First-principles data

Q: What does r2SCAN+rVV10 give for Bi₄B₆O₁₅ [C2/c]?
A: The bulk modulus is 144 GPa.